First-principles data

amorphous Ir30Ta45N25, melt-quenched
functional: GGA-PBEsol
remark: a learned potential made the glass
typical spacing between each nitrogen atom and the closest other nitrogen atom: 2.66 Å
typical nearest-neighbour distance from N to Ir: 3.17 Å
typical nearest-neighbour distance from N to Ta: 2.04 Å
typical spacing between each iridium atom and the closest other iridium atom: 2.62 Å
typical nearest-neighbour distance from Ir to Ta: 2.57 Å
typical spacing between each tantalum atom and the closest other tantalum atom: 2.91 Å